When benzotriazole adsorbed on Co(0001), with a full layer of H in fcc hollows (molecular adsorption, coverage 1.19 nm⁻²) is calculated with r2SCAN+rVV10, the surface deformation energy is 0.00 eV, the adsorbate deformation energy is 0.00 eV, the interaction energy (E$_{int}$) of the distorted fragments, adsorbate and surface is -0.71 eV and the E$_{ads}$,nl (nonlocal dispersion part of the adsorption energy) is -0.52 eV.
When SiH$_4$ on chlorine-terminated monoclinic HfO$_2$(-111) with terminal and bridging Cl densities of 2.3 and 6.9 per nm² (molecular adsorption, coverage 0.76 nm⁻²) is calculated with r2SCAN+rVV10, the surface deformation energy is 0.00 eV, the adsorbate deformation energy is 0.00 eV, the interaction energy (E$_{int}$) of the distorted fragments, adsorbate and surface is -0.18 eV, the E$_{ads}$,nl (nonlocal dispersion part of the adsorption energy) is -0.13 eV, the ZPE change on adsorption is 0.03 eV and the highest harmonic vibrational frequency of the adsorbate is 2248 cm⁻¹.
We ran LAK on r2SCAN geometries on bismuth-doped 4H-SiC (P6_3mc) containing 3.0×10²¹ cm⁻³ of substitutional Bi_C (6.25% of that sublattice) (periodic supercell, dopant charge state q = 0, h site next to 4 Si, undoped r2SCAN cell parameters, site point group 3m, SOC not included) (remark: not checked against measurements; another form is close in energy, and other methods may prefer it; the valence band edge is ill-defined) and found that its calculated mean energy of the second-lowest minority-spin impurity band in the gap (above the valence band edge) is 1.45 eV, its calculated bottom of the second-lowest minority-spin impurity band in the gap (above the valence band edge) is 0.63 eV, its calculated top of the second-lowest minority-spin impurity band in the gap (above the valence band edge) is 2.54 eV, its filling of the second-lowest minority-spin impurity band in the gap is 95 %, its share on Bi of the second-lowest minority-spin impurity band in the gap is 33 % and its fraction of the second-lowest minority-spin in-gap impurity band localized on the neighbors of Bi is 24 %.
When the aqueous conversion of [Cd(H2PO4)(H2O)5]⁺ (octahedral, singlet, ligand bound by 1 phosphoryl O, protonated at phosphoryl O ×2) to [Cd(H2PO4)(H2O)4]⁺ (octahedral, singlet, ligand bound by 2 phosphoryl O, protonated at phosphoryl O ×2) (balanced by liquid water; ligand, in any protonation state: phosphate) is calculated with LC-ωPBE-D3(BJ)/SMD//B3LYP-D4 with no outer waters (remark: not checked against measurements), the ΔG°(25 °C) is 4.2 kJ mol⁻¹.
When an isolated pair of neutral C and Tc atoms (lowest electronic state found, relative to the separate atoms) is calculated with scalar-relativistic LDA (remark: not checked against measurements), the energy relative to the separated atoms at R = 0.15 Å is 8525.3 eV, the energy relative to the separated atoms at R = 0.2 Å is 5011.4 eV, the energy relative to the separated atoms at R = 0.25 Å is 3206.9 eV, the energy relative to the separated atoms at R = 0.3 Å is 2112.4 eV, the energy relative to the separated atoms at R = 0.35 Å is 1433.9 eV and the energy relative to the separated atoms at R = 0.4 Å is 1004.0 eV.
We ran scalar-relativistic CCSD(T) on an isolated neutral Sn–Te atom pair (lowest state identified, atoms colliding head-on, vs. initial relative kinetic energy) (remark: not checked against measurements) and found that its minimum internuclear distance at a collision energy of 1 eV is 1.979 Å, its minimum internuclear distance at a collision energy of 3 eV is 1.910 Å, its minimum internuclear distance at a collision energy of 10 eV is 1.755 Å, its minimum internuclear distance at a collision energy of 30 eV is 1.534 Å, its minimum internuclear distance at a collision energy of 100 eV is 1.250 Å and its minimum internuclear distance at a collision energy of 300 eV is 1.002 Å.
We ran PBE0-D3(BJ)//ωB97X-D3(BJ) on the reaction Rh(C$_2$H$_4$)(CO)(g) + e⁻ → Rh(CO)⁻(g) + C$_2$H$_4$⁺(g) + e⁻ (remark: not checked against measurements) and found that its thermochemical reaction threshold ΔE(0 K) is 10.51 eV.
We ran LAK on r2SCAN geometries on an In atom (bonded to 6 O at 2.08 to 2.37 Å) in a-In–Ga–Zn–O with cation ratio In:Ga:Zn = 10:1:1 (quenched, defect-free, sample ID 1) (remark: such values missed their lab check, which had only other elements; a learned potential made the glass) and found that its ¹¹⁵In quadrupole coupling C_Q (eQV_zz/h) is -192 MHz.
We ran r2SCAN + Landauer transport on hcp Hf (11-21)[1-100] symmetric tilt boundary (remark: this method missed its lab check) and found that its specific resistance is 1.67 fΩ m², its mean electron reflectivity is 46.3 % and its area-normalized Landauer conductance is 0.2780 ×10¹⁵ S/m².
We ran optB88-vdW//PBE0-D3(BJ) on the gas-phase reaction Al(CH3CH(CH2)CH3)Cl2 → Al(CH3)Cl2 + CH3CHCH2 (remark: not checked against measurements) and found that its enthalpy change for the reaction at 298 K is 72.6 kJ mol⁻¹.
When the gas-phase reaction Hf(NMe2)3(OMe) → HfH(NMe2)3 + HCHO is calculated with ωB97M-V//PBE0-D3(BJ) (remark: not checked against measurements), the ΔH(298 K) of reaction is 248.0 kJ mol⁻¹, the reaction Gibbs energy, Δ$_r$G, at T = 298 K and p = 1 bar is 206 kJ mol⁻¹, the reaction Gibbs energy, Δ$_r$G, at T = 500 K and p = 1 bar is 175 kJ mol⁻¹ and the reaction Gibbs energy, Δ$_r$G, at T = 700 K and p = 1 bar is 142 kJ mol⁻¹.
We ran ωB97M-V//ωB97X-D3(BJ) on dissociative electron capture by gaseous CF$_3$OO to form the CF$_3$⁻ anion and neutral O$_2$ (parent molecule: trifluoromethylperoxyl radical) (remark: not checked against measurements) and found that its thermochemical reaction threshold ΔE(0 K) is -0.11 eV.
We ran LDA on wurtzite-structure AlN containing 12.5 at.% magnesium and 12.5 at.% titanium relative to total cations (zero stress, one Al$_{36}$Mg$_6$Ti$_6$N$_{48}$ special quasirandom structure (SQS)) (remark: the same calculation in HSE06 missed its lab check) and found that its calculated E$_g$ (counting any defect levels) is 1.44 eV.
We ran r2SCAN + transition-state theory with a kT/h prefactor on non-defect O atom near the interface of a-In$_3$GaZn$_2$O$_8$ with an a-HfO$_2$ overlayer (6.6 Å into the amorphous In3GaZn2O8 from interface 2, total charge +1, reaction: O-H → H on another O, sought towards the channel's middle) (remark: one path at one site in one model; may include a change elsewhere in the stack; not checked against measurements) and found that its lg(k$_f$/s⁻¹), ZPE-corrected, at 125 °C is -4.2, its lg(k$_f$/s⁻¹), ZPE-corrected, at 400 °C is 3.0, its log10 of the ZPE-corrected reverse rate constant in s⁻¹ at 125 °C is -4.1 and its log10 of the ZPE-corrected reverse rate constant in s⁻¹ at 400 °C is 3.1.
When the gas-phase dissociative electron attachment e⁻ + GeH3(iPr) → GeH2(iPr) + H⁻ is calculated with r2SCAN-D4//ωB97X-D3(BJ) (remark: not checked against measurements), the thermochemical reaction threshold ΔE(0 K) is 2.79 eV.
We ran r²SCAN on one impact of a neutral 25 eV H atom on (100)-oriented Si slab with a 2×1 reconstruction and every dimer atom singly terminated by Br (incident along the normal, on a line that passes 0.93 Å from Br 2.1 Å above the top and 0.70 Å from Si at the top, slab at 0 K, at the moment of the greatest force on the projectile) (remark: not checked against measurements; one trajectory, not a mean) and found that its P.E. w.r.t. the resting slab and a non-interacting projectile is 4.39 eV.
We ran rev-vdW-DF2 on the surface reaction BHOCH(CH$_2$N(CH$_3$)$_2$)(CH$_3$)(ads) → BOCH(CH$_2$N(CH$_3$)$_2$)(CH$_3$)(ads) + H(ads) on Cu(111) and found that its B-H bond length in the transition state (breaking bond) is 1.88 Å, its transition-state imaginary-mode wavenumber with immobile slab atoms, sign dropped is 614 cm⁻¹, its net QTAIM charge on the adsorbate in the transition state is -0.10 e and its E$_{ZPE}$(TS) − E$_{ZPE}$(IS) is -0.11 eV.
When one Cu adatom on defective free-standing monolayer 1T-PtSe$_2$ (one Pt vacancy) is calculated with r2SCAN+rVV10 (remark: not checked against measurements; may not be converged; a trap on the path costs more to leave; from below, a trap on the path costs more to leave; leaving the opening costs more), the through-sheet diffusion barrier from below, starting at the landing site is 1.16 eV.
When one N atom replacing one O atom in amorphous In-Ga oxide (In:Ga atomic ratio 3:1) (q = 0, d(N–Ga) = 1.89, 1.91 Å, d(N–In) = 2.19 Å) is calculated with r²SCAN (remark: a learned potential made the glass), the Bader charge q$_{Bader}$ of that N is -1.19 e.
We ran scalar-relativistic Hartree-Fock on an isolated neutral Fe–In atom pair (lowest-lying state found, measured from the free-atom dissociation limit) (remark: not checked against measurements) and found that its energy relative to the separated atoms at R = 2.2 Å is 1.787 eV and its energy relative to the separated atoms at R = 2.4 Å is 0.730 eV.
We ran r²SCAN on wurtzite GaN doped with O (6.25% of anion sites), charge-compensated by cation vacancies (2.08% of cation sites) (Ga$_{47}$N$_{45}$O$_3$ cell at its equilibrium lattice parameters) (remark: not checked against measurements) and found that its ε$_{11}$^S (static, ⊥ c) is 9.40 and its ε$_∥$(0) for E ∥ c at fixed strain is 10.58.
We ran LAK on r2SCAN geometries on an O atom (bonded to 2 In and 1 Zn; 2.74 Å from the defect) at interstitial H (charge +1; as a hydroxyl; nearest metals Zn at 2.5 Å, Zn at 2.6 Å, Zn at 2.6 Å, Zn at 2.7 Å and Zn at 2.7 Å) in amorphous In-Zn-O with In:Zn = 1:1 (remark: such values missed their lab check; a learned potential made the glass; the structure isn't a minimum in HSE06; includes a lasting rearrangement of the glass) and found that its ¹⁷O quadrupole coupling C_Q (eQV_zz/h) is 4.33 MHz.
When Al (space group Fm-3m) (under uniaxial strain perpendicular to (100), in-plane lattice parameters fixed) is calculated with PBEsol, the true stress in tension at 1.2% strain is 1.37 GPa, the true stress in tension at 3% strain is 3.21 GPa, the true stress in tension at 6% strain is 5.74 GPa, the true stress in tension at 9% strain is 7.68 GPa, the true stress in tension at 12% strain is 9.20 GPa and the true stress in tension at 15% strain is 10.4 GPa.
We ran harmonic transition-state theory on rev-vdW-DF2 on the step in which adsorbed TiI₄ and adsorbed SiH₃ react to give adsorbed TiI₃ and adsorbed SiH₃I on Si/Ti-terminated Ti₅Si₃(0001) (remark: this method missed its lab check on barriers; the program warned about an electronic state; an adsorbate has partly split) and found that its common logarithm of the rate constant of the back reaction in s⁻¹ per site, at 300 °C and unit coverages is -4.1.
When the splitting of surface-bound Mo(NH$_2$)F$_5$ into surface-bound Mo(NH$_2$)F$_4$ and one fluorine adatom on the (001) face of beta-Mo$_2$N terminated by molybdenum and nitrogen is calculated with RPBE//rev-vdW-DF2, the activation energy from the adsorbed reactant is 0.67 eV.
We ran scalar-relativistic CCSD(T) on an isolated neutral S–Co atom pair (lowest-lying state found, measured from the free-atom dissociation limit) (remark: not checked against measurements; less sure, as one determinant describes the pair poorly) and found that its energy relative to the separated atoms at R = 0.35 Å is 2294.0 eV and its energy relative to the separated atoms at R = 1.8 Å is -2.722 eV.
When interstitial La in amorphous Si$_2$N$_2$O (charge state q = +2, electron chemical potential at midgap, average over the cells' most stable sites) is calculated with DD-PBE0 on r2SCAN geometries (remark: not checked against measurements; a learned potential made the glass; charge or spin leaves the guest in some cells; the guest binds to a flaw of the glass in some cells; the glass settled further in some cells), the E$_{sol}$ (ref. free La atom) is -4.77 eV.
We ran harmonic transition-state theory on r2SCAN+rVV10//rev-vdW-DF2 on COH* → OH* + C* on the Si-terminated (011) surface of MnP-type RhSi (b < a < c) (remark: the same calculation in rev-vdW-DF2 missed its lab check on barriers) and found that its log₁₀ of the forward rate constant k$_f$ (s⁻¹) at 200 °C is 3.1, its log₁₀ of the forward rate constant k$_f$ (s⁻¹) at 300 °C is 4.7, its log₁₀ of the forward rate constant k$_f$ (s⁻¹) at 400 °C is 5.9 and its common logarithm of the rate constant of the back reaction in s⁻¹ per site, at 300 °C and unit coverages is -5.1.
We ran LC-ωPBE-D3(BJ)/SMD//B3LYP-D4 on the aqueous cleavage of the Si-H bond of Si-H on the dimer of a nine-atom cage cut from Si(100) and capped with H (a cluster model of silicon) by OH⁻ (explicit solvation by 3 further H2O, 1 mol dm⁻³ etchant, by an associative mechanism) (remark: this method missed its lab check; the change with temperature is unreliable) and found that its log₁₀(k$_{TST}$/s⁻¹) per bond (80 °C, [etchant] = 1 M) is -0.8.
We ran LAK on r2SCAN geometries on an O atom (bonded to 3 In and 1 Ga; 3.23 Å from the defect) at an O vacancy (charge 0; the missing O was bonded to 2 Ga and 1 Zn; nearest metals Zn at 1.5 Å, Ga at 1.5 Å, Ga at 2.6 Å, In at 3.3 Å and In at 3.8 Å) in amorphous InGaZnO4 of low density (5.24 g/cm³) (remark: such values missed their lab check; a learned potential made the glass; includes a lasting rearrangement of the glass) and found that its ¹⁷O quadrupole coupling C_Q (eQV_zz/h) is 1.82 MHz.
We ran HSE06 on a copper substitutional on silicon (CuSi) in 4H-SiC (most favourable atomic arrangement for each defect charge) (remark: not checked against measurements) and found that its algebraically smallest eigenvalue of P$_{ij}$, the elastic dipole tensor, in the 0 charge state (positive if the crystal expands) is 5.0 eV, its intermediate principal elastic dipole component, charge 0 (sign convention: positive = expansive) is 5.0 eV and its P$_1$ in the 0 charge state (elastic dipole principal values ordered P$_1$ ≥ P$_2$ ≥ P$_3$, positive for dilatation of the crystal) is 5.1 eV.
We ran HSE06 on an yttrium substitutional on hafnium (YHf) in HfZrO$_4$ (space group Cmmm) and found that its nearest-neighbour Y–O distance, charge state +1 is 2.10 Å, its Y displacement from the ideal lattice site, charge state +1 is 0.41 Å, its nearest-neighbour Y–O distance, charge state 0 is 2.16 Å, its Y displacement from the ideal lattice site, charge state 0 is 0.14 Å, its nearest-neighbour Y–O distance, charge state -1 is 2.20 Å and its Y displacement from the ideal lattice site, charge state -1 is 0.01 Å.